{"compound": "amorphous HfO2 with 6.7 OH/nm²", "system": "reaction CoCp(CO)2 → Co(C5H5)(CO)* + CO (CoCp(CO)2 = dicarbonyl(cyclopentadienyl)cobalt), in-plane cell area 1.19 nm², pressure of the gas 10 Pa", "method": "transition-state theory on rev-vdW-DF2//r2SCAN+rVV10", "remark": "this method missed its lab check on sticking probabilities; a higher saddle may lie on the way; one patch of a glass that a learned potential made; other bonds change too; the saddle may be that of another motion", "Ea(from adsorbed state, 250 °C) in the Arrhenius rate law [eV]": 1.66, "log10(k/s⁻¹) from the adsorbed state at 250 °C": -2.9, "log10(k_−1/s⁻¹) for the reverse step at 250 °C": 8.0, "log10 of the reaction probability per surface collision at 250 °C": -14.2}
{"compound": "OH-terminated wz-CoO(0001), 5.7 bridge-bonded OH per nm², a model for cobalt's native oxide", "system": "reaction Ru(EtCp)2 → C14H17Ru* + H* (by C-H scission, and then H2O leaves to the gas; Ru(EtCp)2 = bis(ethylcyclopentadienyl)ruthenium) at a full inhibitor layer of 3-hexyne (bound by hexyne + H* → C6H11*; 2.8 per nm²), less one molecule per cell,, in-plane cell area 1.40 nm², pressure of the gas 10 Pa", "method": "transition-state theory on rev-vdW-DF2//r2SCAN+rVV10", "remark": "not checked against measurements; this method nearly closes the oxide's gap; with estimated vibrations", "Ea(from adsorbed state, 250 °C) in the Arrhenius rate law [eV]": 1.37, "log10(k/s⁻¹) from the adsorbed state at 250 °C": -1.1, "log10(k_−1/s⁻¹) for the reverse step at 250 °C": 9.0, "activation energy from the local Arrhenius slope for gaseous product desorption at 250 °C [eV]": 0.84, "log10 of the first-order rate constant for desorption of the gaseous product in s⁻¹ at 250 °C": 9.0, "log10 of the reaction probability per surface collision at 250 °C": -12.9}
{"compound": "OH/H2O-terminated GaN(0001), with OH on 3/4 and H2O on 1/4 of the topmost Ga atoms", "system": "reaction O-H* + Ru(EtCp)2 → O-Ru(EtCp)* + EtCpH (Ru(EtCp)2 = bis(ethylcyclopentadienyl)ruthenium), in-plane cell area 1.05 nm², pressure of the gas 10 Pa", "method": "transition-state theory on rev-vdW-DF2//r2SCAN+rVV10", "remark": "this method missed its lab check on sticking probabilities; a lower path may exist; the polar slab has an unscreened field; the slab has a lower form", "Ea(from adsorbed state, 250 °C) in the Arrhenius rate law [eV]": 2.43, "log10(k/s⁻¹) from the adsorbed state at 250 °C": -11.2, "log10(k_−1/s⁻¹) for the reverse step at 250 °C": 5.3, "log10 of the reaction probability per surface collision at 250 °C": -23.4}
{"compound": "hydroxylated m-ZrO2(-111), bridging OH coverage 4.5 nm⁻²", "system": "reaction Mo(cht)(CO)3 → Mo(cht)(CO)2* + CO (Mo(cht)(CO)3 = tricarbonyl(cycloheptatriene)molybdenum), in-plane cell area 1.33 nm², pressure of the gas 10 Pa", "method": "transition-state theory on optB88-vdW//r2SCAN+rVV10", "remark": "r2SCAN+rVV10 missed its lab check on sticking probabilities; a lower, reacted state exists; includes a rearrangement of the surface; the saddle may be that of another motion; with estimated vibrations", "Ea(from adsorbed state, 250 °C) in the Arrhenius rate law [eV]": 1.84, "log10(k/s⁻¹) from the adsorbed state at 250 °C": -5.1}
{"compound": "clean TiN(100)", "system": "reaction MoO2(acac)2 → C10H13MoO6* + H* (by C-H scission, on the surface's metal atoms; MoO2(acac)2 = bis(acetylacetonato)dioxomolybdenum) at a full inhibitor layer of aniline (bound by aniline → C6H6N* + ½ H2; 4.5 per nm²), in-plane cell area 1.78 nm², pressure of the gas 10 Pa", "method": "transition-state theory on r2SCAN+rVV10", "remark": "not checked against measurements; from a constrained structure, not a true saddle; its electronic state is in doubt; with estimated vibrations", "Ea(from adsorbed state, 250 °C) in the Arrhenius rate law [eV]": 3.39, "log10(A / s⁻¹) for the reaction from the adsorbed state at 250 °C": 9.0, "log10(k/s⁻¹) from the adsorbed state at 250 °C": -23.7, "log10 of the reaction probability per surface collision at 250 °C": -36.7}
{"compound": "hydrogen-terminated silicon (110) surface with one H atom on each topmost Si", "system": "reaction Si-H* + MoCl5 → Si-MoCl4* + HCl, in-plane cell area 1.25 nm², pressure of the gas 10 Pa", "method": "transition-state theory on rev-vdW-DF2//r2SCAN+rVV10", "remark": "this method missed its lab check on sticking probabilities; a spin crossing wasn't calculated", "Ea(from adsorbed state, 250 °C) in the Arrhenius rate law [eV]": 1.28, "log10(k/s⁻¹) from the adsorbed state at 250 °C": 2.6, "log10(k_−1/s⁻¹) for the reverse step at 250 °C": 10.4, "log10 of the reaction probability per surface collision at 250 °C": -10.5}
{"compound": "Si-CH3-terminated amorphous SiO2 (4.1 groups per nm²)", "system": "reaction Mo(PhEt)2 → Mo(PhEt)* + PhEt (Mo(PhEt)2 = bis(ethylbenzene)molybdenum), in-plane cell area 1.45 nm², pressure of the gas 10 Pa", "method": "transition-state theory on HSE06-D3(BJ)//r2SCAN+rVV10", "remark": "r2SCAN+rVV10 missed its lab check on sticking probabilities; a higher saddle may lie on the way; a lower path may exist; an unconfirmed saddle; from a constrained structure, not a true saddle; may include the release of crowding strain; one patch of a glass that a learned potential made; the slab may have a lower form", "Ea(from adsorbed state, 250 °C) in the Arrhenius rate law [eV]": 1.83, "log10(k/s⁻¹) from the adsorbed state at 250 °C": -3.9, "log10 of the reaction probability per surface collision at 250 °C": -20.0}
{"compound": "amorphous WO3 (OH coverage 4.1 nm⁻²) as native tungsten oxide, functionalized via O-H* + MoCl5 → O-MoCl4* + HCl", "system": "reaction MoCl4* + H2 → MoHCl3* + HCl, in-plane cell area 1.46 nm², pressure of the gas 10 Pa", "method": "transition-state theory on rev-vdW-DF2//r2SCAN+rVV10", "remark": "not checked against measurements; one patch of a glass that a learned potential made; the precursor's own reaction is doubtful", "Ea(from adsorbed state, 250 °C) in the Arrhenius rate law [eV]": 0.99, "log10(k/s⁻¹) from the adsorbed state at 250 °C": -0.1, "log10(k_−1/s⁻¹) for the reverse step at 250 °C": 11.6, "log10 of the reaction probability per surface collision at 250 °C": -12.0}
{"compound": "clean (110) facet of W", "system": "reaction Mo(CO)6 → Mo(CO)5* + CO* at a full inhibitor layer of aniline (bound by aniline → C6H6N* + ½ H2; 2.7 per nm²), in-plane cell area 1.48 nm², pressure of the gas 10 Pa", "method": "transition-state theory on r2SCAN+rVV10", "remark": "not checked against measurements; from a constrained structure, not a true saddle; the top may be a constrained point on the way into the layer; with estimated vibrations", "Ea(from adsorbed state, 250 °C) in the Arrhenius rate law [eV]": 0.41, "log10(A / s⁻¹) for the reaction from the adsorbed state at 250 °C": 10.0, "log10(k/s⁻¹) from the adsorbed state at 250 °C": 6.0, "log10(k_−1/s⁻¹) for the reverse step at 250 °C": -5.6, "log10 of the reaction probability per surface collision at 250 °C": -5.5}
{"compound": "Cu2O(100) with 5.6 bridging OH per nm² (a model of copper's native oxide), carrying the product of O-H* + CoCp2 → O-Co(C5H5)* + CpH", "system": "reaction Co(C5H5)* + H2 → CoH* + CpH, in-plane cell area 1.43 nm², pressure of the gas 10 Pa", "method": "transition-state theory on r2SCAN+rVV10", "remark": "not checked against measurements; a bond of the adsorbed molecule is much longer than in the gas; a spin crossing wasn't calculated; the precursor's own reaction is doubtful", "Ea(from adsorbed state, 250 °C) in the Arrhenius rate law [eV]": 0.57, "log10(A / s⁻¹) for the reaction from the adsorbed state at 250 °C": 12.7, "log10(k/s⁻¹) from the adsorbed state at 250 °C": 7.2}
{"compound": "clean (0001) facet of Ru", "system": "reaction SiH(NMe2)3 → Si(NMe2)3* + H* (SiH(NMe2)3 = tris(dimethylamino)silane) at a full inhibitor layer of butanethiol (bound by BuSH → C4H9S* + ½ H2; 5.7 per nm²), less one molecule per cell,, in-plane cell area 1.57 nm², pressure of the gas 10 Pa", "method": "transition-state theory on rev-vdW-DF2//r2SCAN+rVV10", "remark": "not checked against measurements; a higher saddle may lie on the way; with estimated vibrations", "Ea(from adsorbed state, 250 °C) in the Arrhenius rate law [eV]": 3.08, "log10(k/s⁻¹) from the adsorbed state at 250 °C": -19.3, "log10(k_−1/s⁻¹) for the reverse step at 250 °C": 4.0, "log10 of the reaction probability per surface collision at 250 °C": -33.7}
{"compound": "a-TiO2:OH (4.1 per nm²) with O-Ru(cymene)(chd·H)* from the O-H* + Ru(cymene)(chd) step", "system": "reaction Ru(cymene)(chd·H)* + H2 → RuH(cymene)* + chd·H2, in-plane cell area 1.46 nm², pressure of the gas 10 Pa", "method": "transition-state theory on r2SCAN+rVV10", "remark": "not checked against measurements; a lower path may exist; an approximate top, which may be no true saddle; one patch of a glass that a learned potential made", "Ea(from adsorbed state, 250 °C) in the Arrhenius rate law [eV]": 1.04, "log10(A / s⁻¹) for the reaction from the adsorbed state at 250 °C": 10.5, "log10(k/s⁻¹) from the adsorbed state at 250 °C": 0.5, "log10(k_−1/s⁻¹) for the reverse step at 250 °C": 6.0, "log10 of the reaction probability per surface collision at 250 °C": -12.6}
{"compound": "clean (111) facet of Cu", "system": "reaction Ru(tmm)(CO)3 → Ru(CO)3* + tmm* (Ru(tmm)(CO)3 = tricarbonyl(trimethylenemethane)ruthenium) at a full inhibitor layer of butanoic acid (bound by nPrCOOH → C4H7O2* + ½ H2; 6.1 per nm²), less one molecule per cell,, in-plane cell area 1.48 nm², pressure of the gas 10 Pa", "method": "transition-state theory on optB88-vdW//r2SCAN+rVV10", "remark": "not checked against measurements; an unconfirmed saddle; the inhibitors move aside, over an unknown barrier; with estimated vibrations", "Ea(from adsorbed state, 250 °C) in the Arrhenius rate law [eV]": 2.31, "log10(k/s⁻¹) from the adsorbed state at 250 °C": -9.0, "log10(k_−1/s⁻¹) for the reverse step at 250 °C": 6.2, "log₁₀ of the forward reaction rate per surface site (s⁻¹) at 250 °C, back reaction ignored": -18.2}
{"compound": "amorphous Ta2O5 with 4.7 OH/nm²", "system": "reaction [C4H10O3P]* + Ru(tmm)(CO)3 → [C4H10O3P]Ru(tmm)(CO)2* + CO (Ru(tmm)(CO)3 = tricarbonyl(trimethylenemethane)ruthenium) at a full inhibitor layer of butylphosphonic acid (bound by BuPO3H2 + OH* → PC4H10O3* + H2O; 4.7 per nm²), in-plane cell area 1.27 nm², pressure of the gas 10 Pa", "method": "transition-state theory on ωB97M-V//r2SCAN+rVV10", "remark": "not checked against measurements; a higher saddle may lie on the way; from a constrained structure, not a true saddle; one patch of a glass that a learned potential made; the slab has a lower form; with estimated vibrations", "Ea(from adsorbed state, 250 °C) in the Arrhenius rate law [eV]": 2.47, "log10(k/s⁻¹) from the adsorbed state at 250 °C": -11.1, "log10(k_−1/s⁻¹) for the reverse step at 250 °C": 9.9, "log10 of the reaction probability per surface collision at 250 °C": -23.7}
{"compound": "clean (111) facet of Rh", "system": "reaction [C6H6N]* + HfCl4 → Cl* + [C6H6N]HfCl3 at a full inhibitor layer of aniline (bound by aniline → C6H6N* + ½ H2; 3.0 per nm²), in-plane cell area 0.99 nm², pressure of the gas 10 Pa", "method": "transition-state theory on rev-vdW-DF2//r2SCAN+rVV10", "remark": "not checked against measurements; from a constrained structure, not a true saddle; its electronic state is in doubt; r2SCAN+rVV10's magnetism here may be an artefact; with estimated vibrations", "Ea(from adsorbed state, 250 °C) in the Arrhenius rate law [eV]": 0.42, "log10(k/s⁻¹) from the adsorbed state at 250 °C": 9.0, "log10(k_−1/s⁻¹) for the reverse step at 250 °C": 5.8, "log10 of the reaction probability per surface collision at 250 °C": -0.4}
{"compound": "amorphous Si3N4 with 4.3 NH2 and 4.3 NH per nm²", "system": "reaction [C2H3O2]* + MoCp2H2 → H* + [C2H3O2]MoH(C5H5)2 (MoCp2H2 = bis(cyclopentadienyl)dihydridomolybdenum) at a full inhibitor layer of acetic acid (bound by AcOH + NH2* → C2H3O2* + NH3; 4.3 per nm²), less one molecule per cell,, 1.16 nm² cell, gas at 10 Pa", "method": "transition-state theory on r2SCAN+rVV10", "remark": "not checked against measurements; a higher saddle may lie on the way; an unconfirmed saddle; its edge-sharing tetrahedra may be unusually reactive; one patch of a glass that a learned potential made; the slab has a lower form; with estimated vibrations", "Ea(from adsorbed state, 250 °C) in the Arrhenius rate law [eV]": 3.10, "log10(A / s⁻¹) for the reaction from the adsorbed state at 250 °C": 11.5, "log10(k/s⁻¹) from the adsorbed state at 250 °C": -18.3, "log10(k_−1/s⁻¹) for the reverse step at 250 °C": -5.2, "log10 of the reaction probability per surface collision at 250 °C": -28.0}